Calculated properties

We ran r2SCAN+rVV10 on ZrO2:Be (Pca2₁, 6.25% cation-site substitution, 3.12% of O sites vacant for charge balance) (cell and ions relaxed to zero stress, single Zr30Be2O62 SQS cell) (remark: not checked against measurements) and found that its a-axis lattice parameter is 5.265 angstrom, its unit-cell parameter b is 5.057 angstrom and its lattice parameter c is 5.096 angstrom.
When MoP (space group P-6m2) is calculated with DFT-r2SCAN, the a-axis length is 3.237 angstrom and the c is 3.184 angstrom. In experiments on it, a = 3.23 Å (hP2).
When cobalt diarsenide (space group Pnnm, orthorhombic) (unit cell chosen so that c < a < b) is calculated with DFT-r2SCAN, the a-axis length is 5.069 angstrom, the b-axis lattice constant is 5.859 angstrom and the c is 3.102 angstrom.
When Ca/Ge co-doped zinc-blende AlN (8.33% Ca and 8.33% Ge, as fractions of cation sites) (cell and ions relaxed to zero stress, single Al40Ca4Ge4N48 SQS cell) is calculated with r2SCAN+rVV10 (remark: not checked against measurements), the a-axis lattice parameter is 4.439 angstrom.